Computed values

Within r2SCAN+rVV10, wurtzite AlN with Mg on 18.8% of the cation sites and compensating vacancies on 6.25% of the N sites (fully relaxed, single Al39Mg9N45 SQS) is found to have an Al effective coordination number of 3.9, an average bond length lav of Al of 1.886 Å, a Mg effective coordination number of 3.2, an average bond length lav of Mg of 2.011 Å, a N effective coordination number of 3.9 and an average bond length lav of N of 1.901 Å.

Within DFT-PBEsol, Zr-doped BaTiO3 perovskite (1 Zr replacing Ti per 8 f.u.) (fully relaxed, space group R3m, pseudocubic a ≤ b ≤ c, single-domain response at constant strain, 0 K) (remark: the same calculation in r2SCAN+rVV10 missed its lab check; the cell is polar, so this may be a frozen ferroelectric's response) is found to have a lowest principal static k-value of 32.5, an intermediate principal static dielectric constant of 51.1 and a largest principal zero-frequency dielectric constant of 51.1.

Within DD-r2SCAN, a P vacancy in indium phosphide (InP) (spin state with total moment 1 μB for defect charge 0 and 0 μB for defect charge -1) (remark: one charge is never the lowest (negative U); such values missed their lab check) is found to have a structural relaxation energy of the q = 0 state from the atomic positions of the q = -1 state of 0.36 eV, an electron–phonon coupling strength (Huang–Rhys factor) in charge state 0, from the geometry of charge state -1 of 39, an effective phonon energy ħΩ in charge state 0, along the 0/-1 configuration coordinate of 9 meV, a structural relaxation energy of the q = -1 state from the atomic positions of the q = 0 state of 0.44 eV, an electron–phonon coupling strength (Huang–Rhys factor) in charge state -1, from the geometry of charge state 0 of 36 and an effective phonon energy ħΩ in charge state -1, along the 0/-1 configuration coordinate of 12 meV.

a free-standing (001) film of 2 cation layers cut from polar orthorhombic (Pca21) HfO2 (polar axis c, with 2 H2O taken up on each face and 1 × (H⁺ taken off on the positive face and H⁺ added on the negative face) per 26 Å² cell) was studied in PBEsol on r2SCAN+rVV10 geometries (remark: not checked against measurements; rough, as the bare film leaves this phase), where its H2O adsorption energy per cell relative to the bare film (negative = favorable) equals -5.375 eV.

Within B2GP-PLYP-D3(BJ)//ωB97X-D3(BJ), the gas-phase dissociative electron attachment e⁻ + MoO2Cl(OMe) → MoO2(OMe)⁻ + Cl (remark: not checked against measurements) is found to have a thermochemical threshold at 0 K of 2.74 eV.

solid C4H11ClGe (SMILES [CH3][Ge]([CH3])([CH3])[CH2]Cl) (molecular crystal, space group Pna21, 4 formula units per primitive cell, hypothetical packing copied from the Si analogue) was studied in r2SCAN-D4//rev-vdW-DF2 (remark: the same calculation in rev-vdW-DF2 missed its lab check on differences between like compounds), where its electronic energy change on sublimation (no vibrational terms) equals 54.7 kJ mol⁻¹, its sublimation enthalpy ΔH_sub at 298 K equals 49.5 kJ mol⁻¹ and its ΔE_disp (D4 part of the static sublimation energy) equals 32.1 kJ mol⁻¹.

Within r2SCAN with a full core hole, an O atom (of a hydroxyl; neighbours Ga at 1.89 Å (which has 4 O), Zn at 2.01 Å (5 O); H at 0.971 Å; 0.97 Å from the defect) at interstitial H (charge +1; as a hydroxyl; nearest metals Zn at 2.2 Å, Ga at 2.4 Å, In at 2.7 Å, Ga at 2.8 Å and In at 2.9 Å) in InGaZnO4 in the amorphous state (broadened by 1 eV, energy scale aligned to the experimental peak of ZnO) (remark: not checked against measurements; a learned potential made the glass) is found to have an oxygen K-edge photoabsorption cross section at peak 1 of 3 of 1.32 Mb, a X-ray absorption cross-section σ at the 2nd of 3 O K-edge peaks of 0.95 Mb and a maximum cross-section of the 3rd of 3 peaks in the O K-edge absorption spectrum of 0.42 Mb.

Within CCSD(T)//ωB97X-D3(BJ), gaseous Ni(CO)3 (name: tricarbonylnickel) (remark: not checked against measurements; a large triples correction) is found to have a vertical ionization potential of 8.73 eV.